Simulation summary

lone molybdenum atom on platinum (111) carrying 25% of a monolayer of chlorine by r²SCAN+rVV10 (remark: this method missed its lab check on metal adatoms; it has partly or wholly broken a bond of the surface; the program warned about an electronic state; the slab's magnetism may be an artefact; the clean slab's structure differs between functionals; the added element's arrangement is assumed) → adatom adsorption energy E_ads (gas-phase atom as zero, negative if bound) -7.279 eV
Cl on O's site in amorphous Ga2O3, at an O site originally bonded to Ga at 1.79 Å, Ga at 1.86 Å, Ga at 1.98 Å by r2SCAN meta-GGA (remark: a learned potential made the glass; not checked against measurements; one site in one model) → ΔE_rxn of O vacancy filling (½Cl₂ reference, charge 0 → +1, EF = EC, negative when favored) -0.37 eV
W(CH₃)(CH)* dissociation into W(CH)* and CH₃* on W(110) by r²SCAN+rVV10//rev-vdW-DF2 (remark: the same calculation in rev-vdW-DF2 missed its lab check) → reaction barrier measured from the adsorbed reactant 0.68 eV
polar orthorhombic (Pca21) ZrO₂ with Y on 12.5% of the cation sites and W on 6.25% of the cation sites, stress-free cell, one SQS of composition Zr₂₆Y₄W₂O₆₄, uniform +P to -P reversal, polar ↔ spacer layers by HSE06 on r²SCAN+rVV10 geometries → computed VBM–CBM gap (at the transition state) 3.94 eV